Calculated properties

crystal, case, method, result
AlMeCl2 adsorbed on bare Ir(111), "not dissociated, surface concentration 0.98E14 cm-2", r2SCAN+rVV10, "minimum Al-Ir distance between adsorbate Al and surface Ir 2.44 Å; minimum Cl-Ir distance between adsorbate Cl and surface Ir 2.49 Å; minimum C-Ir distance between adsorbate C and surface Ir 2.18 Å; largest Al-C bond length change, adsorbed minus free molecule 0.344 Å; largest Al-Cl bond length change, adsorbed minus free molecule 0.153 Å; largest C-H bond length change, adsorbed minus free molecule 0.016 Å"
AlCpCl adsorbed on Al/Ir-terminated IrAl(110), -, rev-vdW-DF2, nearest surface Ir distance from adsorbate Al 2.52 Å; shortest Al-Al bond length at the adsorbate/surface interface 2.56 Å; nearest surface Ir distance from adsorbate C 2.22 Å; nearest surface Al distance from adsorbate C 2.32 Å; maximum C-C bond length within the adsorbate 1.52 Å; d(Al–C) in the adsorbate 2.18 Å